Simulation summary

SiF2 adsorbed on Ru(0001)-(2×2)-O with 0.25 ML O in hcp hollows, coverage 0.99 per nm², intact by r²SCAN+rVV10 (remark: a bond of the surface opens) -> adsorption-induced deformation energy of the surface 1.41 eV, deformation energy of the adsorbate 0.01 eV, ΔE_int of the deformed adsorbate and slab -4.72 eV, change in nonlocal dispersion energy on adsorption -0.27 eV, ΔZPE of adsorption 0.08 eV, highest-frequency harmonic mode of the adsorbate 893 cm⁻¹
AlMe2F adsorbed on α-cristobalite SiO2(101) with 4.9 single silanols per nm², coverage 0.61 per nm², intact by r²SCAN+rVV10 -> adsorption-induced deformation energy of the surface 0.40 eV, deformation energy of the adsorbate 0.34 eV, ΔE_int of the deformed adsorbate and slab -2.34 eV, change in nonlocal dispersion energy on adsorption -0.22 eV